First-principles data

Compound, Case, Theory, Si–N interatomic distance for the new bond in the product structure [angstrom]
Si(100)-2×1 slab with the dangling bond of every dimer atom saturated by one H, "reaction Si-H* + SiH(NMe2)3 → Si-NMe2* + SiH2(NMe2)2 (ligand's swap with surface hydrogen), cell area 1.18 nm²", r²SCAN+rVV10, 1.73